According to r2SCAN, Co1 Cu3 Pd6 [P2₁/m] has a volume per atom of 13.7 A^3/atom.
According to r2SCAN, Co1 Mg2 Rh9 [P4/mmm] has a bare plasma frequency ω_pl of 4.30 eV, an rms electron group velocity at E_F of 3.35 ×10⁵ m/s, a resistivity–mean free path product (ρλ) of 9.75 ×10⁻¹⁶ Ω m², a minimum plasma frequency of 3.05 eV, an ω_p,max of 4.80 eV and an electrical resistivity times electron mean free path (ρ·λ) for transport along the best axis of 7.83 ×10⁻¹⁶ Ω m².